Simulation summary

Zr (zirconium) (P63/mmc, no. 194), pure shear stress on the (0001) plane in the [2-1-10] direction; r²SCAN (remark: this method missed its lab check); ideal shear strength (first peak of the true stress): 3.69 GPa; ratio of the ideal strength to the shear modulus: 0.110
H interstitial near the GeO2–Ge(001) interface, 0.1 Å into the Ge from interface 2, bonded to 1 O at charge +1, bonded to 1 O at charge -1; HSE (remark: one site in one model; the H stays a proton, with its electrons on the stack's own atoms; this method missed its lab check); transition level above valence band of Ge (+1/-1): 0.54 eV; transition level below conduction band of Ge (+1/-1): 0.13 eV; transition level above valence band of amorphous GeO2 (+1/-1): 3.70 eV; transition level below conduction band of amorphous GeO2 (+1/-1): 1.48 eV
a shorted capacitor of wurtzite Al0.86Sc0.14N (0001) between Rh(111) electrodes, 8 cation planes thick, ordered alloy with zigzag chains of the rarer cation, fcc Rh strained to fit the film, abrupt single-domain model; r2SCAN+rVV10 (remark: not checked against measurements); lower principal strain of the electrode to fit the film (positive if tensile): 4.0 %; higher principal strain of the electrode to fit the film (positive if tensile): 4.3 %
wurtzite GaN (P63mc), In on Ga's site next to interstitial N, net spin 2 μB at charge +1 and 1 μB at charge 0, in a metastable form at charge 0; HSE (remark: the pair isn't bound at some charges; such values missed their lab check); emission width at 0 K (hole capture at charge 0): 0.46 eV
reaction CoCp2* → Co(Cp)* + (Cp)* on Co/Si-terminated CoSi(100) precovered with 20.5 Co per nm², slab area 1.56 × 10⁻¹⁴ cm² per cell; rev-vdW-DF2 (remark: this method missed its lab check on clean surfaces' barriers; the path may rise further; only an estimate, as no saddle converged); energy of the transition state relative to the gas-phase reactant: -0.85 eV
reaction Si2H6* → SiH3SiH2* + H* on Si-terminated PtSi(011) (axes b < a < c) precovered with 4.4 PF3 per nm², slab area 1.58 × 10⁻¹⁴ cm² per cell; harmonic transition-state theory on optB88-vdW//rev-vdW-DF2 (remark: the same calculation in rev-vdW-DF2 missed its lab check on clean surfaces' barriers; the layer has a lower arrangement that the search missed; the barrier may be too high, as the path starts above the reactants' lowest state; counts from the reactant's rearranged layer; the top may be too high, as its layer is in a higher form than the reactant's; the search may have missed a lower arrangement of the layer); log10 of the reaction probability per collision from the gas (300 °C, if the layer doesn't block it): -12.8
amorphous In-Ga-Zn oxide (In:Ga:Zn = 2:3:1), O atom (of a hydroxyl; neighbours Ga at 1.90 Å (which has 4 O), In at 2.25 Å (6 O), Zn at 2.25 Å (5 O); H at 0.970 Å; 0.97 Å from the defect) at an O vacancy holding two H (charge +2; as one H on metal and a hydroxyl; the missing O was bonded to 1 In, 2 Ga and 1 Zn; nearest metals Ga at 1.8 Å, Ga at 2.3 Å, In at 2.4 Å, Zn at 2.8 Å and Ga at 3.4 Å); HSE06 ΔSCF on r2SCAN geometries (remark: a learned potential made the glass; without the cell's charged background, about 0.2 eV higher per unit of positive charge); core-level O 1s binding-energy shift (relative to its element's mean in the defect-free film): 2.42 eV
monoclinic ZrO2 (P21/c), interstitial B; r2SCAN with HSE06 band edges (remark: a lower state may be missing; a further charge may be stable); lowest stable charge: -3 e
2H-MoTe2 (P63/mmc) with Ta on 4.17% of the Mo sites (5.4×10²⁰ cm⁻³), bulk layered crystal, periodic array of neutral dopants, at the undoped r2SCAN+rVV10 lattice, no spin-orbit coupling; r2SCAN on r2SCAN+rVV10 geometries (remark: not checked against measurements; the sampled k-points may miss some valleys); Fermi level below the valence band edge (undoped host with as many holes in jellium): 0.138 eV
interstitial O near the interface of SiO2 with the polar 4H-SiC faces, (0001) and (000-1), 4.9 Å into the 4H-SiC from interface 2 (4H-SiC C face (000-1) against SiO2), q=+2 bonding 1 C + 2 Si, q=-2 bonding 3 Si; HSE (remark: one site in one model; this method missed its lab check); isotropic Si-29 hyperfine coupling of the atom with the most spin (charge state -1): -79.7 MHz
Hf0.25Zr0.75O2:Y (Pca2₁, 12.5% cation-site substitution, 3.12% of O sites vacant for charge balance), stress-free, one Zr21Hf7Y4O62 SQS, homogeneous ferroelectric reversal along the tetragonal-mediated path; r2SCAN+rVV10 (remark: this method missed its lab check; a more distorted form of the stress-free polar phase is lower; real films switch at far lower fields); intrinsic coercive field from the path's steepest slope (forward): 7.5 MV/cm; intrinsic coercive field from the path's steepest slope (backward): 7.5 MV/cm
(001)Si/HfO2 structure, Si atom (bonded to 2 O at 1.61 to 1.76 Å and 2 Si at 2.33 to 2.35 Å; 2.4 Å from the defect's centre; 0.5 Å into the Si from the interface) at an O vacancy with added H (charge +3; 0.5 Å into the amorphous HfO2 from the interface) in a stack; HSE (remark: one small model of the interface; includes a wider rearrangement of the stack; atoms move off their sites; the passivant doesn't stay bonded at the defect); intrinsic-atomic-orbital (IAO) charge of Si (ground state): 0.99 e
a-InGaZnO (In:Ga:Zn = 3:2:1), O atom (bonded to 4 In at 2.06 to 2.20 Å), undefected host, quenched structure no. 6; r2SCAN with semicore states (remark: such values missed their lab check; a learned potential made the glass); quadrupole coupling C_Q of ¹⁷O: -1.03 MHz
reaction Ir(MeCp)(cod)* → Ir(MeCp)* + cod* on Ir(111) precovered with 0.6 (MeCp) per nm², 1.61 nm² cell, cod: 1,5-cyclooctadiene; r2SCAN+rVV10//rev-vdW-DF2 (remark: the same calculation in rev-vdW-DF2 missed its lab check on clean surfaces' barriers; DFT didn't follow the whole path); activation barrier from the adsorbed reactant: 1.85 eV; energy of the transition state relative to the gas-phase reactant: 0.39 eV
a-InGaZnO (In:Ga:Zn = 2:1:1), O atom (bonded to 2 In and 2 Zn; to 2 In, 1 Ga and 1 Zn without the defect; 2.41 Å from the defect) at interstitial H (charge +1; as a hydroxyl; nearest metals Zn at 2.5 Å, In at 2.6 Å, Zn at 2.7 Å, Ga at 2.9 Å and Zn at 2.9 Å); r²SCAN (remark: not checked against measurements; a learned potential made the glass; includes a lasting rearrangement of the glass; without the cell's charged background, about 0.2 eV higher per unit of positive charge; with the core hole its sign may differ); initial-state O 1s binding-energy shift (relative to its element's mean in the defect-free film): -0.23 eV; initial-state O 1s binding-energy shift (relative to the same atom without the defect): -0.03 eV
Al3Sc (scandium trialuminide) (Pm-3m, no. 221), Bi diffusion by exchange with a vacancy, substitutional on the Al site, paired with V_Al; RPBE on r2SCAN geometries (remark: not checked against measurements); solute-vacancy binding energy (positive if they attract): 0.56 eV
monoclinic HfO2 (P21/c), Lu on Hf's site next to Nb on Hf's site, charge -1, spin 1/2, about C1 symmetry, nucleus: Nb with 7 O at 2.00 to 2.27 Å, part of the defect and with the most spin; HSE (remark: transition-metal guests' couplings missed their lab check; much of the isotropic part may be the PAW potential's error; the PAW potential put a test molecule's isotropic part far off; the orbital term is left out, and may be large); isotropic ⁹³Nb hyperfine coupling a: -253 MHz
bare rutile TiO2(110), ordered monolayer of the alcohol C18H38O (R-OH → RO* + H*, R = octadecyl, H* on a surface anion), packing density 3.49 molecules/nm², 2 per supercell; rev-vdW-DF2 (remark: this kind of calculation missed its lab check; sensitive to the slab's thickness; such changes were mostly too negative; protons moved, so the layer isn't quite the equation's product); change in work function on coating (the step in the vacuum level, with no band bending): -1.69 eV
an O vacancy near the interface of amorphous La2O3 on amorphous HfO2, 3.5 Å into the amorphous La2O3 from interface 1, at a site bonded to 4 La, Fermi level at the VBM of amorphous La2O3, against O2 molecules; HISS (remark: one site in one model; the defect moves or rebonds away from this site; not converged with the cell's size; a lower structure may be missing; not checked against measurements); formation energy (charge +2): -3.23 eV
Si2N2O (disilicon dinitride oxide) (Cmc21, no. 36), (C_{N}–O_{N}) defect complex, charge +1, spin 1/2, about C1 symmetry, nucleus: Si with 1 O at 1.62 Å, 2 N at 1.71 to 1.73 Å and 1 C at 1.82 Å, 1.82 Å from the atom with the most spin; DD-PBE0 on HSE06 geometries (remark: the isotropic part lacks core polarization); isotropic ²⁹Si hyperfine coupling a: 36.5 MHz; axial ²⁹Si hyperfine coupling b (A∥ = a + 2b): -1.00 MHz
Ga-Zn-O in the amorphous phase (Ga:Zn at. ratio 2:1), Zn atom (bonded to 4 O at 1.93 to 2.03 Å), undefected host, quenched structure no. 4; r2SCAN with semicore states (remark: such values missed their lab check; a learned potential made the glass); quadrupole coupling C_Q of ⁶⁷Zn: -15.8 MHz
MgO (magnesium oxide), (Al_{Mg}–Li_{Mg}) defect complex, most favourable atomic arrangement for each defect charge; DD-r2SCAN (remark: not checked against measurements); lowest principal value of the elastic dipole (positive if it expands the crystal) (charge 0): -6.1 eV; middle principal value of the elastic dipole (positive if it expands the crystal) (charge 0): -5.0 eV; highest principal value of the elastic dipole (positive if it expands the crystal) (charge 0): -4.9 eV
one additional S atom incorporated in an amorphous Ta4N5 matrix, mean of per-cell values, not corrected for tunneling; r2SCAN + harmonic transition-state theory (remark: not checked against measurements; a most stable site has a host atom moved to another place, and a lower one may have been missed; a site's energy may be too low, if the glass itself settled; mostly host atoms move at a saddle, so the prefactor is poor; leaves out a cell with no converged saddle; for H in metallic glasses such barriers are mostly above the measured ones; a learned potential made the glass; may be off by several orders of magnitude); log10 of the diffusivity in m²/s (25 °C): -81.8; log10 of the diffusivity in m²/s (100 °C): -66.7; log10 of the diffusivity in m²/s (400 °C): -40.0
hydroxyl-terminated alpha-Al2O3(0001) with 5.1 terminal and 5.1 bridging OH groups per square nanometer, surface O atom (bonded to H and Al, and to B of the adsorbate; accepting an H bond from O; 0.1 Å below the adsorbate-free surface's top heavy atom; one of 2 alike) beside reacted BCl3 (split into BCl2 (on O) and Cl (on Al)), 0.73 nm⁻² coverage; r2SCAN on r2SCAN+rVV10 geometries (remark: other products may be lower); Bader charge of O (ground state): -1.48 e; Bader charge of O (with the core hole, counting its charge): -0.91 e; range of the initial-state O 1s shifts over the like atoms (highest less lowest): 0.20 eV